formula  case  theory  remark  centroid of the O K-edge absorption (over 528 to 548 eV, with 1 eV broadening, calibrated to ZnO's measured peak, mean over the 9 sites where it's bonded to 1 In, 1 Ga and 2 Zn) [eV]  centroid of the O K-edge absorption (over 528 to 548 eV, with 1 eV broadening, calibrated to ZnO's measured peak, mean over the 3 sites where it's bonded to 1 In and 2 Zn) [eV]  shift of the onset of the O K-edge absorption (relative to the same atom without the defect, mean over 64 sites) [eV]  shift of the onset of the O K-edge absorption (relative to the same atom without the defect, lowest of 64 sites) [eV]  shift of the onset of the O K-edge absorption (relative to the same atom without the defect, highest of 64 sites) [eV]  scatter (1σ) of the shift of the onset of the O K-edge absorption (over 64 sites) [eV]
amorphous InGaZnO₄  O atom (of those within 4 Å) whose 1s level changes most at an O vacancy (charge +2)  r2SCAN with half a core hole  such values missed their lab check; a learned potential made the glass; some sites include a lasting rearrangement of the glass  538.64  538.64  -0.09  -1.15  0.95  0.38